DFT results

According to r2SCAN meta-GGA, the recoil ejection of B from the surface of unsupported ML h-BN (kick 50° from the outward normal at a random open azimuth to the B atom, which has 3 B-N bonds to the surface and is outermost, 4.06 nm² cell at 0 K) (remark: on a coarse k-mesh that may miss the band edges) has a calculated electronic band gap of the surface slab before the recoil impulse of 5.43 eV.